Simulation summary

With r2SCAN meta-GGA, we obtain for NiYZn4 (Cccm) a net spin moment of 0.0 Bohr magnetons per atom.
With r2SCAN meta-GGA, we obtain for Cu2IrMoRe2S8(100) (I-42m) an ionization potential (IP) of 4.7 eV.
Calculations on Co2MnP(111) (Fm-3m) with r2SCAN meta-GGA yield a work function Φ of 4.6 eV.
Calculations on O6TiW2 (P21/c) with r2SCAN+U yield a mean atomic volume of 11 Å³/atom.
Calculations on the (221) surface of MoMn (Fd-3m) with r2SCAN meta-GGA yield a work function Φ of 4.0 eV.
With r2SCAN+rVV10, we obtain for AlAs4Mn3Mo (Pm) (remark: the magnetic order is undecided) a largest atomic magnetic moment of 3.78 μB, a magnetisation μ_0M of 0.84 T, a magnitude of the spin polarisation of the Fermi-level density of states of 12 % and a ferromagnetic stabilization energy relative to the lowest competing magnetic order of 0.0 meV per magnetic atom.
With r2SCAN+rVV10, we obtain for GeMo2O7 (Pnma) (remark: the magnetic order is undecided) a net spin moment of 0.0 Bohr magnetons per atom.
Calculations on Ge6Rh7Y4 (Im-3m) with r2SCAN meta-GGA yield a G of 84 GPa and a modulus of elasticity of 210 GPa.